Computed values

BiSCl in P3m1 by derived from G0W0@r2SCAN (with r2SCAN's spin-orbit coupling added) => calculated G0W0+SOC band-gap mismatch relative to a target of 2.3 eV 0.44 eV
ilmenite-type TiSnO3 in R-3 by derived from G0W0@r2SCAN (with r2SCAN's spin-orbit coupling added) => calculated G0W0+SOC band-gap mismatch relative to a target of 2.3 eV 0.55 eV
K4HgP2 in R-3m by derived from G0W0@r2SCAN (with r2SCAN's spin-orbit coupling added) => calculated G0W0+SOC band-gap mismatch relative to a target of 2.3 eV 0.17 eV